First-principles data

PBE+D3(BJ) run on MoAsI in No. 62, at 4 GPa finished: longest Mo–X distance (X = first-shell neighbor) = 2.897 Å, (V − V0)/V0 = -5.816 %
PBE+D3(BJ) run on TaW2MoSe8 in No. 25, -2% biaxial strain parallel to (010) finished: longest Mo–X distance (X = first-shell neighbor) = 2.528 Å, εzz (z normal to the (010) plane) = 0.778 %
rev-vdW-DF2 run on WMoO6 in P21/m, -3% uniaxial strain along [001] finished: longest Mo–X distance (X = first-shell neighbor) = 2.109 Å, mean ε_trans = 0.233 %
DFT (PBEsol) run on ordered W0.5Mo0.5C in No. 25 finished: longest Mo–X distance (X = first-shell neighbor) = 2.193 Å
r²SCAN+D3(BJ) run on WMoS2Se2 in No. 6, +1% biaxial strain parallel to (001) finished: longest Mo–X distance (X = first-shell neighbor) = 2.538 Å, εzz (z normal to the (001) plane) = -0.393 %
DFT (PBEsol) run on TaW2Mo3 in No. 6, uniaxially strained by -1.5% along [100] finished: longest Mo–X distance (X = first-shell neighbor) = 3.211 Å, mean ε_trans = 0.473 %
DFT (PBE) run on TaNbMo2P4 in No. 44, -0.8% biaxial strain parallel to (100) finished: longest Mo–X distance (X = first-shell neighbor) = 2.466 Å, εzz (z normal to the (100) plane) = 0.746 %
DFT (PBEsol) run on NbWMo2 in Pm, +2% biaxial strain in the (001) plane finished: longest Mo–X distance (X = first-shell neighbor) = 2.807 Å, εzz (z normal to the (001) plane) = -1.784 %
DFT (PBE) run on NbMo3N4 in C2/m, -0.5% biaxial strain in the (010) plane finished: longest Mo–X distance (X = first-shell neighbor) = 2.218 Å, εzz (z normal to the (010) plane) = 0.401 %
DFT (PBEsol) run on Mo4GaSe4S4 in No. 8, uniaxially strained by -1.5% along [001] finished: longest Mo–X distance (X = first-shell neighbor) = 2.913 Å, mean ε_trans = 0.427 %
DFT (PBEsol) run on TiMoSi2 in No. 11, uniaxially strained by -2.4% along [001] finished: longest Mo–X distance (X = first-shell neighbor) = 2.594 Å, mean ε_trans = 0.733 %
DFT (PBE) run on TaMo in No. 65, +1.6% biaxial strain parallel to (001) finished: longest Mo–X distance (X = first-shell neighbor) = 2.885 Å, εzz (z normal to the (001) plane) = -1.534 %
DFT (PBEsol) run on ZrMoGeSi3 in No. 38, uniaxially strained by -2.25% along [100] finished: longest Mo–X distance (X = first-shell neighbor) = 2.763 Å, mean ε_trans = 0.433 %
DFT (PBEsol) run on NbW2Mo2Si10 in No. 69, -0.8% biaxial strain parallel to (100) finished: longest Mo–X distance (X = first-shell neighbor) = 2.620 Å, εzz (z normal to the (100) plane) = 0.273 %
DFT (PBEsol) run on MoCoSi in No. 38 finished: longest Mo–X distance (X = first-shell neighbor) = 2.916 Å
DFT-LDA run on NbW2Mo3 in C2/m, +1.6% biaxial strain in the (001) plane finished: longest Mo–X distance (X = first-shell neighbor) = 2.766 Å, εzz (z normal to the (001) plane) = -1.266 %